Task: estimate the rev-vdW-DF2 result for Al(N(CH₃)₂)3F* → Al(N(CH₃)₂)2F* + N(CH₃)₂* on the Al-terminated Al₃Ta(110) surface (remark: this method missed its lab check; the barrier may be too low, as DFT didn't follow the whole path).
Answer: energy barrier for the surface reaction from the adsorbed initial state 0.28 eV

Task: estimate the optB88-vdW//rev-vdW-DF2 result for the reaction CH3C(CH2)CH2* → tmm* + H* on Mo(111) (tmm: trimethylenemethane) (remark: the same calculation in rev-vdW-DF2 missed its lab check).
Answer: energy barrier for the surface reaction from the adsorbed initial state 0.42 eV

Q: What does rev-vdW-DF2 give for CHCH(O)CHC* → CCHCH(C)O* + H* on Ir(111) (remark: this method missed its lab check)?
A: The energy barrier for the surface reaction from the adsorbed initial state is 0.58 eV.

Q: What does optB88-vdW//rev-vdW-DF2 give for C₂H₂* → 2 CH* on Ni/Si-terminated NiSi(111) (remark: the same calculation in rev-vdW-DF2 missed its lab check)?
A: The energy barrier for the surface reaction from the adsorbed initial state is 1.70 eV and the transition-state level on the energy profile, with the gas-phase reactant as zero is -1.02 eV.

Task: estimate the optB88-vdW//rev-vdW-DF2 result for the reaction CH* → C* + H* on Si-terminated hexagonal MoSi2(10-11) (remark: the same calculation in rev-vdW-DF2 missed its lab check).
Answer: energy barrier for the surface reaction from the adsorbed initial state 1.66 eV

Task: estimate the RPBE//rev-vdW-DF2 result for SiI₂* dissociation to SiI* + I* over the Ru/Si-terminated CsCl-type RuSi(110) slab (remark: the top lies below the separated reactants or products).
Answer: energy barrier for the surface reaction from the adsorbed initial state -0.29 eV and transition-state level on the energy profile, with the gas-phase reactant as zero -1.74 eV

Q: What does RPBE//rev-vdW-DF2 give for CH₃CHC* dissociation to CH₂CHC* + H* over ε-TaN(101̄1) with N termination?
A: The energy barrier for the surface reaction from the adsorbed initial state is 0.90 eV.

Task: estimate the rev-vdW-DF2 result for the reaction SiFN(CH3)2* → SiN(CH3)2* + F* on Si-terminated tetragonal WSi2(112) (remark: this method missed its lab check).
Answer: energy barrier for the surface reaction from the adsorbed initial state 0.86 eV

Q: What does RPBE//rev-vdW-DF2 give for the reaction NH2N* → NH2* + N* on Hf/N-terminated HfN(100) (remark: the program warned about an electronic state)?
A: The energy barrier for the surface reaction from the adsorbed initial state is 0.79 eV.

Task: estimate the RPBE//rev-vdW-DF2 result for the fragmentation of adsorbed CH₃C(C)CH into CH₃CC and CH adspecies on Si-terminated Mo₃Si(110).
Answer: energy barrier for the surface reaction from the adsorbed initial state 1.60 eV

Task: estimate the r2SCAN+rVV10//rev-vdW-DF2 result for loss of one H from BHOC(CH₃)(CHC(CH₃)(O))* to form BOC(CH₃)(CHC(CH₃)(O))* and H* on copper (111) (remark: the same calculation in rev-vdW-DF2 missed its lab check).
Answer: energy barrier for the surface reaction from the adsorbed initial state 0.37 eV

Q: What does r2SCAN+rVV10//rev-vdW-DF2 give for the elementary step AlClF* → AlF* + Cl* at the Al/Co-terminated (110) surface of CoAl (remark: the same calculation in rev-vdW-DF2 missed its lab check; the slab's lower magnetic state isn't used)?
A: The energy barrier for the surface reaction from the adsorbed initial state is 0.18 eV.